crystal  space group  system  functional  result  experimental value
tetragonal HfTaN2  P4/mmm  -  PW91  D(E) averaged from about 0.2 eV below to about 0.2 eV above E_F 0.388 states/eV per atom; ⟨v_F⟩ 9.329 10⁵ m/s  -
triclinic V4Mn2Fe3O18  P-1  -  PBE+U  formation energy per atom -2.0 eV atom⁻¹  -
trigonal B6As5N  P31m  -  PBE  harmonic mean of the directional hole effective masses 0.344 m_e  -
monoclinic CaHfNi4Si4  C2/m  ε_[100] = -1%, uniaxial  PBE  D(E) averaged from about 0.2 eV below to about 0.2 eV above E_F 0.586 states/eV per atom  -
PaIr3  Pm-3m  -  r2SCAN+SOC  D(E) averaged from about 0.2 eV below to about 0.2 eV above E_F 0.431 states/eV per atom; ⟨v_F⟩ 6.302 10⁵ m/s  -
trigonal RuCoNiAl3  P3m1  -  PBE  a-axis lattice constant 4.128 Å; c-axis lattice parameter 5.061 Å; density ρ 6.662 g/cm³; average nearest-neighbour interatomic distance 2.500 Å  -
rhombohedral Cr2O3  R-3c  -  r2SCAN  highest spin moment of any atom 2.745 μB  ordered moment = 2.76 μB (corundum, for Cr, extrapolated to 0 K)
trigonal Co2RuSi6  P-3m1  -  PBEsol  formation energy per atom -0.5 eV atom⁻¹  -